{"formula": "Nb2WMoTe8", "sg": "Pmm2", "xc": "rev-vdW-DF2", "remark": "doubtful", "N(E) within ~0.4 eV of EF [states/eV per atom]": 0.518}
{"formula": "trigonal ordered Ta0.5Nb0.5O2", "sg": "P-3m1, trigonal", "xc": "PBE+D3(BJ)", "N(E) within ~0.4 eV of EF [states/eV per atom]": 0.660}
{"formula": "orthorhombic Nb2S5", "sg": "Pmm2, orthorhombic", "xc": "GGA-PBEsol", "N(E) within ~0.4 eV of EF [states/eV per atom]": 0.379}
{"formula": "tetragonal Fe2PdPt", "sg": "P4/mmm, tetragonal", "case": "ferromagnetic", "xc": "r2SCAN meta-GGA", "N(E) within ~0.4 eV of EF [states/eV per atom]": 0.573, "electron spin polarization in an energy window around EF [%]": -55.69, "maximum site-projected spin moment [μB]": 3.322}
{"formula": "Bi4SeS", "sg": "P-3m1", "xc": "optB88-vdW", "N(E) within ~0.4 eV of EF [states/eV per atom]": 0.461}
{"formula": "monoclinic MoN2Nb", "sg": "Cm, monoclinic", "xc": "GGA-PBEsol", "N(E) within ~0.4 eV of EF [states/eV per atom]": 0.378}
{"formula": "TiTaC2", "sg": "P2/m", "xc": "r2SCAN meta-GGA", "N(E) within ~0.4 eV of EF [states/eV per atom]": 0.272}
{"formula": "FeCo3Se8", "sg": "R-3", "xc": "PBE+U", "N(E) within ~0.4 eV of EF [states/eV per atom]": 0.260, "electron spin polarization in an energy window around EF [%]": 91.91, "maximum site-projected spin moment [μB]": 2.273}
{"formula": "hexagonal C3GePb4", "sg": "P63mc, hexagonal", "xc": "GGA-PBEsol", "N(E) within ~0.4 eV of EF [states/eV per atom]": 0.242}
{"formula": "monoclinic NbO8TiV2", "sg": "C2/m, monoclinic", "xc": "GGA-PBE", "N(E) within ~0.4 eV of EF [states/eV per atom]": 0.480, "electron spin polarization in an energy window around EF [%]": 91.82, "Voigt–Reuss–Hill shear modulus [GPa]": 98.21, "Young's modulus (Voigt–Reuss–Hill average) [GPa]": 254.3, "maximum site-projected spin moment [μB]": 1.089, "Poisson's ratio (Voigt–Reuss–Hill average)": 0.295}
{"formula": "orthorhombic HfN6Ta3Zr2", "sg": "Pmm2, orthorhombic", "xc": "GGA-PBE", "N(E) within ~0.4 eV of EF [states/eV per atom]": 0.369}
{"formula": "pyrite-type IrTe2", "xc": "r2SCAN+rVV10", "N(E) within ~0.4 eV of EF [states/eV per atom]": 0.637}
{"formula": "orthorhombic Co2Mn3NiSi6", "sg": "Cmmm, orthorhombic", "case": "at the lattice parameters of Mn3Co2NiGe6", "xc": "r2SCAN meta-GGA", "N(E) within ~0.4 eV of EF [states/eV per atom]": 0.403, "electron spin polarization in an energy window around EF [%]": -16.06, "maximum site-projected spin moment [μB]": 2.284}
{"formula": "monoclinic HfSi8Ta2Ti", "sg": "Pm, monoclinic", "case": "-3.6% biaxial strain parallel to (001)", "xc": "r2SCAN meta-GGA", "N(E) within ~0.4 eV of EF [states/eV per atom]": 0.369, "E_strained − E_unstrained [meV atom⁻¹]": 46.17, "mean in-plane stress (negative in compression) [GPa]": -14.17}
{"formula": "NaLiNbO2", "sg": "Cm", "case": "on the lattice of NaLiVO2", "xc": "GGA-PBE", "N(E) within ~0.4 eV of EF [states/eV per atom]": 0.346}
{"formula": "trigonal B2NP", "sg": "P3m1, trigonal", "xc": "GFN1-xTB (tight binding)", "N(E) within ~0.4 eV of EF [states/eV per atom]": 0.201}